Formula  Symmetry  Case  Functional  Remark  E_f [eV]
orthorhombic AlInPSb  Pmm2  neutral P on the In site, 32-atom host supercell, chemical potentials taken from the elemental phases  MACE-MPA-0+D3(BJ) (machine-learned potential)  -  1.51
cubic AlIn3N4  P-43m  neutral Al on the In site, 32-atom host supercell, chemical potentials taken from the elemental phases  r²SCAN+rVV10  -  -2.67
monoclinic hafnium trialuminide (HfAl3)  C2/m  neutral vacancy on the Hf sublattice, Al-rich limit, 32-atom supercell  optB88-vdW  doubtful: it includes the strain energy of another functional's geometry  0.19
hexagonal N2NbTa  P-6m2  neutral vacancy on the Ta sublattice, 36-atom host supercell, chemical potentials taken from the elemental phases  DFT-r2SCAN  doubtful: it includes the strain energy of another functional's geometry  3.51
1:2 ordered perovskite barium magnesium niobate  -  neutral vacancy on the Ba sublattice (site 1 of 2), 30-atom host supercell, chemical potentials taken from the elemental phases  DFT-r2SCAN  -  10.02
ZnS  Cm  neutral S interstitial, 30-atom cell, Zn-rich  PBEsol+D3  -  3.81
tetragonal Hf3O8Zr  I-42m  neutral vacancy on the Hf sublattice (site 2 of 2), 24-atom host supercell, chemical potentials taken from the elemental phases  MACE-MPA-0 (machine-learned potential)  -  16.06
hexagonal SSe3W2  P-6m2  neutral Se on the W site (site 1 of 3), 36-atom host supercell, chemical potentials taken from the elemental phases  DFT (LDA)  doubtful: it includes the strain energy of another functional's geometry  4.91
trigonal GaIn2Te3  P-3m1  neutral N interstitial defect, 24-atom host supercell, chemical potentials taken from the elemental phases  DFT-PBE  -  1.92
SiO2  P6322  neutral O interstitial, 36-atom cell, O-rich  DFT-PBEsol  doubtful: the cell's symmetry or starting geometry may have kept it from a lower structure  3.31
trigonal Al3In3P2Sb4  P3m1  neutral Al on the In site (site 1 of 3), 36-atom host supercell, chemical potentials taken from the elemental phases  DFT-PBEsol  -  -0.22
rhombohedral C2SiZr  R3m  neutral O interstitial defect, 28-atom host supercell, chemical potentials taken from the elemental phases  DFT-PBE  doubtful: it includes the strain energy of another functional's geometry  -2.09
rhombohedral AuCrO2  R-3m  neutral Cr on the Au site, 28-atom host supercell, chemical potentials taken from the elemental phases  revPBE  doubtful: it includes the strain energy of another functional's geometry  -0.98
RhIr3O8  P2/m  neutral O vacancy (site 2 of 4), 24-atom cell, from the pure elements  DFT-r2SCAN  doubtful: it includes the strain energy of another functional's geometry  3.65
monoclinic CoF4Li  P21/c  neutral vacancy on the Li sublattice, 36-atom host supercell, chemical potentials taken from the elemental phases  DFT-PBE  not the ground state; doubtful  5.02
laitakarite (Bi4Se3)  -  neutral Se on the Bi site (next to 6 Se), Se-rich limit, 28-atom supercell  PBEsol+D3  -  1.01
monoclinic NbO8TaY2  C2  neutral H interstitial defect, 24-atom host supercell, chemical potentials taken from the elemental phases  DFT (LDA)  doubtful: it includes the strain energy of another functional's geometry  1.16
hcp zinc  -  neutral Zn interstitial, 36-atom host supercell, chemical potentials taken from the elemental phases  SevenNet-0 (machine-learned potential)  -  1.04
NiTi2  Fm-3m  neutral Ti vacancy, 24-atom cell, Ni-rich  DFT-PBEsol  -  1.45
bcc gold  -  neutral O interstitial defect, 32-atom host supercell, chemical potentials taken from the elemental phases  MACE-MPA-0 (machine-learned potential)  -  1.11
Rb4FeSbCl12  P4/mmm  neutral Cl vacancy (site 2 of 4), 36-atom cell, from the pure elements  PET-OMat-S (machine-learned potential)  -  1.17
rhombohedral CHfNTi  R3m  neutral vacancy on the Ti sublattice, 28-atom host supercell, chemical potentials taken from the elemental phases  DFT-PBEsol  -  5.95
MgZnO2  P-4m2  neutral O vacancy, 32-atom cell, from the pure elements  DFT-PBEsol  -  4.77
BiSb3Te6  -  neutral vacancy on the Te sublattice (site 3 of 6) in a sheet, 20-atom host supercell, chemical potentials taken from the elemental phases  PET-OMat-S (machine-learned potential)  -  1.81
sulphotsumoite (Bi3STe2)  -  neutral S interstitial, 36-atom host supercell, chemical potentials taken from the elemental phases  DFT (LDA)  doubtful: it includes the strain energy of another functional's geometry  0.78
cubic LaPtSb  F-43m  neutral vacancy on the Sb sublattice, 24-atom host supercell, chemical potentials taken from the elemental phases  SevenNet-0 (machine-learned potential)  -  2.16
monoclinic GeO8Si3  P2/m  neutral O interstitial, 48-atom host supercell, chemical potentials taken from the elemental phases  SevenNet-l3i5 (machine-learned potential)  -  4.10
TiRu2Al  P4/mmm  neutral Ru vacancy, 32-atom cell, from the pure elements  DFT-PBEsol  -  2.37
monoclinic Cl5KNa4  C2/m  neutral vacancy on the Cl sublattice (site 1 of 3), 30-atom host supercell, chemical potentials taken from the elemental phases  DFT-PBE  doubtful: it relaxed to a cell whose proportions differ from the given one's by over 8%  4.44
2H-SiC  P63mc  neutral Li interstitial, 36-atom cell, Si-rich  DFT-r2SCAN  doubtful: it includes the strain energy of another functional's geometry  3.33
cubic C3Si5  P-43m  neutral C interstitial, C-rich limit, 32-atom supercell  AM05  doubtful: it includes the strain energy of another functional's geometry  2.15
orthorhombic Ge2MoSi2W  Cmmm  neutral vacancy on the W sublattice, 36-atom host supercell, chemical potentials taken from the elemental phases  r²SCAN+D3(BJ)  doubtful: it includes the strain energy of another functional's geometry  2.68